Computed values

cubic ordered Sr0.5Ca0.5Ir2 (No. 216) was studied in r²SCAN, where its states at the Fermi level per eV per atom of its element (Sr 4d) equals 0.098, its states at the Fermi level per eV per atom of its element (Ca 3d) equals 0.074 and its states at the Fermi level per eV per atom of its element (Ir 5d) equals 0.82.